First-principles data

Formula	Symmetry	System	Theory	Remark	Result
AcNpO4	R-3m	-	r2SCAN+U	the magnetic order is undecided	net magnetic moment 0.33 μB per atom
CoBe4Al	F-43m	-	r2SCAN	-	bulk modulus 161 GPa
chalcopyrite BeSiAs2	I-42d	temperature: 300	HSE06	-	lattice thermal conductivity in its best direction at 300 K by the Boltzmann equation in HSE06 140.19 W/(m K); mean lattice thermal conductivity with one isotope of each element at 300 K by the Boltzmann equation in HSE06 139.61 W/(m K); share of the heat-carrying phonons' scattering that is by four-phonon collisions at 300 K by the Boltzmann equation in HSE06 14.6 %; free path beyond which half of the heat is carried at 300 K by the Boltzmann equation in HSE06 439.3 nm; lattice thermal conductivity along a at 300 K by the Boltzmann equation in HSE06 137.21 W/(m K); lattice thermal conductivity along b at 300 K by the Boltzmann equation in HSE06 137.21 W/(m K)
Os2TaAl	Fm-3m	-	Meep, on r2SCAN+rVV10	-	contrast of the mask's dense lines 92.4 %; mask's difference in best focus between two pitches 7.5 nm